{"compound": "RbCs2NbO4", "space_group": "I-42m", "method": "SevenNet-0 (machine-learned potential)", "incompressibility [GPa]": 23}
{"compound": "YRhNi", "space_group": "Imma", "method": "PBEsol", "incompressibility [GPa]": 153}
{"compound": "Mg4InNbO8", "space_group": "F-43m", "method": "PBEsol", "incompressibility [GPa]": 135}
{"compound": "LaNiBi", "space_group": "P63/mmc", "method": "PET-OMat-S (machine-learned potential)", "incompressibility [GPa]": 71}
{"compound": "Pb2MgS3", "space_group": "P-3m1", "method": "PET-OMat-S (machine-learned potential)", "incompressibility [GPa]": 57}
{"compound": "KYTe2", "space_group": "R-3m", "method": "PET-OMAD-S (machine-learned potential)", "incompressibility [GPa]": 29}
{"compound": "HgCu", "space_group": "P-6m2", "method": "PBEsol", "incompressibility [GPa]": 104}
{"compound": "Cd4Zn2STe5", "space_group": "P3m1", "method": "PET-OMat-S+D3(BJ) (machine-learned potential)", "incompressibility [GPa]": 43}
{"compound": "Sc3Bi2AgSe8", "space_group": "R3m", "method": "MACE-MPA-0 (machine-learned potential)", "incompressibility [GPa]": 43}
{"compound": "RuNi2Al3", "space_group": "P4/mmm", "method": "HSE06", "incompressibility [GPa]": 186}
{"compound": "SrAgSn", "space_group": "P6_3/mmc", "method": "PBEsol", "incompressibility [GPa]": 43}
{"compound": "zinc-blende CdTe", "space_group": "F-43m", "system": "at 1 GPa", "measured": "CdTe (F-43m) at ambient pressure: bulk modulus 42.1 GPa", "method": "PET-OMAD-S (machine-learned potential)", "incompressibility [GPa]": 43}
{"compound": "Li2Cd2PSb", "space_group": "R3m", "method": "SevenNet-l3i5 (machine-learned potential)", "incompressibility [GPa]": 41}
{"compound": "SrInSnH", "space_group": "P3m1", "method": "MACE-MPA-0 (machine-learned potential)", "incompressibility [GPa]": 37}
{"compound": "CsK4CuO2Se", "space_group": "P4/mmm", "method": "MACE-MPA-0 (machine-learned potential)", "incompressibility [GPa]": 20}
{"compound": "K2YO6Br", "space_group": "Fm-3m", "method": "MACE-MPA-0 (machine-learned potential)", "incompressibility [GPa]": 103}